GGA-PBEsol predicts that As on B's site in BN (F-43m) (charge +2) (remark: from a small supercell, whose images affect the defect strongly) has a d_As–N (4 nearest N) of 1.74 Å and a harmonic arsenic–nitrogen stretch constant for the 4 closest nitrogen atoms of 26.6 eV/Å².
r²SCAN predicts that an As_{i} center in beta-silicon nitride (charge state +2, 1 unpaired electron) has a d_As–N (6 nearest N) of 2.47 Å.
GGA-PBEsol predicts that As on Al's site in wurtzite AlN (P63mc) (charge +2) has a d_As–N (4 nearest N) of 1.83 Å and a harmonic arsenic–nitrogen stretch constant for the 4 closest nitrogen atoms of 13.5 eV/Å².